Within MS1, Cr3Si-type Mo3Al is found to have a volume of 15.1 Å³/atom.